First-principles data

At the optB88-vdW//r²SCAN+rVV10 level, H2 adsorbed on AlN(0001) with its topmost Al atoms 75% NH2-capped and 25% NH3-capped, following MoOF4 chemisorption via N-H* + MoOF4 → N-MoOF3* + HF (lateral cell area: 1.00 nm²) (remark: not checked against measurements; the polar slab has an unscreened field; the precursor's own reaction is doubtful; the reference surface relaxed to a lower form) shows a molecular ΔE_ads (negative for binding) of -0.07 eV.
According to transition-state theory on rev-vdW-DF2//r²SCAN+rVV10, the reaction [CH3O]* + Mo(cht)(CO)3 → [CH3O]Mo(cht)(CO)2* + CO (Mo(cht)(CO)3 = tricarbonyl(cycloheptatriene)molybdenum) at a full inhibitor layer of trimethoxy(propyl)silane (bound by Si(nPr)(OMe)3 → SiC5H13O2* + CH3O*; 1.7 per nm²) on bare (100) face of TiN (1.78 nm² supercell, gas pressure 10 Pa) (remark: not checked against measurements; a spectator ligand has slipped on or left its metal; an unconfirmed saddle; the separated products may be too high; with estimated vibrations) has a base-10 logarithm of the per-site net rate in s⁻¹ at 150 °C, assuming no competing reactions of -18.4, a base-10 logarithm of the per-site net rate in s⁻¹ at 250 °C, assuming no competing reactions of -15.5 and a base-10 logarithm of the per-site net rate in s⁻¹ at 350 °C, assuming no competing reactions of -13.5.
At the optB88-vdW//r²SCAN+rVV10 level, the reaction Mo(PhEt)2 → C16H19Mo* + H* (by C-H scission; Mo(PhEt)2 = bis(ethylbenzene)molybdenum) on bare C54-TiSi2(001) (1.57 nm² cell) (remark: r2SCAN+rVV10 missed its lab check on barriers; a higher saddle may lie on the way; crowded by its periodic images; the adsorbed molecule has a nearly broken bond; the slab has a lower form) shows a ΔE‡ (from the adsorbed state) of 0.32 eV.
At the transition-state theory on r²SCAN+rVV10 level, the reaction O-H* + MoCl5 → O-MoCl4* + HCl on (2×1)-reconstructed Si(100) with each dimer capped by one OH and one H (OH groups all on the same side of the row) (1.18 nm² supercell, gas pressure 10 Pa) (remark: this method missed its lab check on sticking probabilities; a lower, reacted state exists; other bonds change too) shows a log10(k_rev/s⁻¹) at 250 °C of 11.0 and a lg of the reactive collision probability at the surface at 250 °C of 0.0.
According to transition-state theory on optB88-vdW//r²SCAN+rVV10, the reaction O-H* + Mo(MeCp)(CO)2(NO) → O-Mo(CO)2(NO)* + MeCpH (Mo(MeCp)(CO)2(NO) = dicarbonyl(methylcyclopentadienyl)(nitrosyl)molybdenum) at a full inhibitor layer of acetic acid (bound by AcOH + OH* → C2H3O2* + H2O; 3.4 per nm²), less one molecule per cell, on amorphous SiO2 surface with an OH density of 4.1 nm⁻² (1.45 nm² supercell, gas pressure 10 Pa) (remark: not checked against measurements; a higher saddle may lie on the way; an unconfirmed saddle; one patch of a glass that a learned potential made; the slab has a lower form; with estimated vibrations) has a base-10 logarithm of the per-site net rate in s⁻¹ at 150 °C, assuming no competing reactions of -9.5, a base-10 logarithm of the per-site net rate in s⁻¹ at 250 °C, assuming no competing reactions of -8.0 and a base-10 logarithm of the per-site net rate in s⁻¹ at 350 °C, assuming no competing reactions of -6.9.
At the optB88-vdW//r²SCAN+rVV10 level, the reaction C4H10O3P* + H2O → BuPO3H2 + OH* at a full inhibitor layer of butylphosphonic acid (bound by BuPO3H2 + OH* → PC4H10O3* + H2O; 1.4 per nm²) on amorphous WO3 with 4.1 OH per nm² (a model of tungsten's native oxide) (1.46 nm² cell) (remark: r2SCAN+rVV10 missed its lab check on layers' densities and losses; an approximate top, which may be no true saddle; an unconfirmed saddle; one patch of a glass that a learned potential made) shows a ΔE‡ (from the adsorbed state) of 1.88 eV and an energy of the transition state with respect to the separated reactants of 1.24 eV.
According to r²SCAN+rVV10, the reaction [C4H9O3P]* + Ru(tmm)(CO)3 → [C4H9O3P]Ru(tmm)(CO)2* + CO (Ru(tmm)(CO)3 = tricarbonyl(trimethylenemethane)ruthenium) at a full inhibitor layer of butylphosphonic acid (bound by BuPO3H2 → PC4H10O3* + H*; 2.8 per nm²), less one molecule per cell, on OH-terminated wz-CoO(0001), 5.7 bridge-bonded OH per nm², a model for cobalt's native oxide (lateral cell area: 1.40 nm²) (remark: not checked against measurements; an unconfirmed saddle) has an energy of the transition state with respect to the separated reactants of 1.07 eV and a ΔE‡ (from the adsorbed state) of 2.04 eV.
According to rev-vdW-DF2//r²SCAN+rVV10, the reaction O-H* + ZrCp(NMe2)3 → O-Zr(C5H5)(NMe2)2* + HNMe2 (ZrCp(NMe2)3 = (cyclopentadienyl)tris(dimethylamido)zirconium) at a full inhibitor layer of (dimethylamino)trimethylsilane (bound by SiMe3(NMe2) + H* → SiC3H9* + C2H7N; 2.5 per nm²), less one molecule per cell, on amorphous HfO2 surface with an OH density of 6.7 nm⁻² (lateral cell area: 1.19 nm²) (remark: not checked against measurements; a higher saddle may lie on the way; an unconfirmed saddle; one patch of a glass that a learned potential made) has an energy of the transition state with respect to the separated reactants of -0.19 eV and a ΔE‡ (from the adsorbed state) of 0.80 eV.
According to r²SCAN+rVV10, the reaction Hf(OiPr)4 → C12H27HfO4* + H* (by C-H scission; Hf(OiPr)4 = tetraisopropoxohafnium) at a full inhibitor layer of (dimethylamino)trimethylsilane (bound by SiMe3(NMe2) → SiC5H14N* + ½ H2; 1.9 per nm²) on bare Ru(0001) (1.57 nm² cell) (remark: not checked against measurements; an unconfirmed saddle; the inhibitors move aside, over an unknown barrier) has a ΔE‡ (from the adsorbed state) of 0.84 eV.
According to transition-state theory on rev-vdW-DF2//r²SCAN+rVV10, the reaction Ru(cymene)(chd) → Ru(cymene)* + chd (Ru(cymene)(chd) = (1,3-cyclohexadiene)(p-cymene)ruthenium) on a-Si3N4 slab terminated by NH2 (4.3 nm⁻²) and NH (4.3 nm⁻²) (1.16 nm² supercell, gas pressure 10 Pa) (remark: this method missed its lab check on sticking probabilities; a lower path may exist; its edge-sharing tetrahedra may be unusually reactive; one patch of a glass that a learned potential made; the slab has a lower form) has a log10 k_fwd (k_fwd in s⁻¹, adsorbed reactant) at 250 °C of -15.3.
According to HSE06-D3(BJ)//r²SCAN+rVV10, WOCl4 adsorbed on a full inhibitor layer of (dimethylamino)trimethylsilane (bound by SiMe3(NMe2) + H* → SiC3H9* + C2H7N; 2.7 per nm²) on amorphous Al2O3 surface with an OH density of 7.2 nm⁻² (lateral cell area: 1.11 nm²) (remark: not checked against measurements; one patch of a glass that a learned potential made; the slab has a lower form) has a molecular ΔE_ads (negative for binding) of -0.88 eV.
At the ωB97M-V//r²SCAN+rVV10 level, the reaction O-H* + MoO2Cl2 → O-MoO2Cl* + HCl at a full inhibitor layer of ethanol (bound by EtOH + OH* → C2H5O* + H2O; 3.4 per nm²) on amorphous MoO3 with 4.1 OH/nm² (model of the native oxide on Mo) (lateral cell area: 1.46 nm²) (remark: not checked against measurements; one patch of a glass that a learned potential made) shows a reaction energy with the products still adsorbed, referenced to the separated reactants of 0.38 eV.
According to transition-state theory on r²SCAN+rVV10, the reaction [C5H7O2]* + Ru(chd)(CO)3 → [C5H7O2]Ru(chd)(CO)2* + CO (Ru(chd)(CO)3 = tricarbonyl(1,3-cyclohexadiene)ruthenium) at a full inhibitor layer of acetylacetone (enol) (bound by Hacac → C5H7O2* + ½ H2; 2.7 per nm²), less one molecule per cell, on clean (111) surface of copper (1.48 nm² supercell, gas pressure 10 Pa) (remark: not checked against measurements; from a constrained structure, not a true saddle; with estimated vibrations) has a base-10 logarithm of the per-site net rate in s⁻¹ at 150 °C, assuming no competing reactions of -11.0, a base-10 logarithm of the per-site net rate in s⁻¹ at 250 °C, assuming no competing reactions of -6.9 and a base-10 logarithm of the per-site net rate in s⁻¹ at 350 °C, assuming no competing reactions of -5.6.
At the r²SCAN+rVV10 level, the reaction Ru(acac)2(CO)2 → Ru(acac)2(CO)* + CO (Ru(acac)2(CO)2 = bis(acetylacetonato)dicarbonylruthenium) on hydroxylated monoclinic ZrO2(-111), with 4.5 bridging OH per nm² (1.33 nm² cell) shows a Ru–O separation at the saddle point for the bond that forms of 2.94 Å, a Ru–C separation at the saddle point for the bond that breaks of 2.82 Å and a lower bound for the imaginary normal-mode frequency of the first-order saddle point of 85 1/cm.
According to optB88-vdW//r²SCAN+rVV10, MoCl5 adsorbed on Mo(110), with half a layer of O in threefold hollows (2×1) (1.12 nm² cell) (remark: not checked against measurements; includes a rearrangement of the surface; the adsorbed molecule has a nearly broken bond) has a molecular ΔE_ads (negative for binding) of -2.77 eV.
According to optB88-vdW//r²SCAN+rVV10, an inhibitor layer of butanethiol (bound by BuSH → C4H9S* + ½ H2) on bare W(110) (1.48 nm² cell) (remark: r2SCAN+rVV10 missed its lab check on layers' densities and losses) has a saturation coverage, until sites run out or further molecules gain over 2.0 eV less than the first of 6.1 molecules per nm².
At the rev-vdW-DF2//r²SCAN+rVV10 level, the reaction [C4H9S]* + MoCl5 → Cl* + [C4H9S]MoCl4 at a full inhibitor layer of butanethiol (bound by BuSH + OH* → C4H9S* + H2O; 3.8 per nm²) on disordered RuO2/Ru(0001) with 3.8 OH nm⁻², a stand-in for ruthenium's native oxide (lateral cell area: 1.57 nm²) (remark: not checked against measurements; an unconfirmed saddle; its electronic state is in doubt; one patch of a glass that a learned potential made) shows an energy of the transition state with respect to the separated reactants of -0.76 eV.
At the transition-state theory on r²SCAN+rVV10 (no better than guessing on published processes) level, the initial uptake of bis(cyclopentadienyl)ruthenium with no inhibitor on bare Ru(0001) versus 4H-SiC(0001), with one OH on each top Si atom (at 10 Pa precursor) (remark: this method missed its lab check on sticking probabilities; first steps on ideal surfaces, not a film's selectivity; this approach missed its lab check on selectivity; uptake on Ru(0001) may be too high; uptake on hydroxylated SiC may be too low) shows a decimal log of the ratio of uptake rates on Ru(0001) and on OH-terminated SiC at 150 °C of 33.3, a decimal log of the ratio of uptake rates on Ru(0001) and on OH-terminated SiC at 250 °C of 27.7 and a decimal log of the ratio of uptake rates on Ru(0001) and on OH-terminated SiC at 350 °C of 23.8.